Calculated properties

Task: estimate the DFT-PBE result for Na$_3$InO$_2$ [Pmmm].
Answer: electronic DOS in a window of about ±0.4 eV centered on the Fermi energy 0.233 states/eV per atom and maximum phonon frequency at Γ (simulation cell) 407.0 1/cm